crystal	symmetry	system	theory	Al-N bond length (most elongated bond of this type) under a tensile strain of 12.5% [Å]	Al-N bond length (most elongated bond of this type) under a tensile strain of 15% [Å]	Al-N bond length (most elongated bond of this type) under a tensile strain of 16% [Å]	Al-N bond length (most elongated bond of this type) under a tensile strain of 17.5% [Å]
AlN (aluminum nitride)	P6_3mc	periodically ordered alloy containing 1 Sc_Al per 6 Al lattice sites, wurtzite structure, neutral Al5ScN6 cell of symmetry P31m, in tension along [0001], other stresses relaxed	r2SCAN	2.099	2.191	2.253	2.363